DFT results

We ran r2SCAN+rVV10 on the etch step PF3(g) → F (on 1 Al) + PF2 (on 1 Al and 1 O), with the surface's Al-O parted (PF3 breaking its P-F bond) on clean α-Al2O3(0001) surface (1.37 nm² supercell) and found that its F-P distance at the transition state (a bond that the reaction breaks) is 1.86 Å.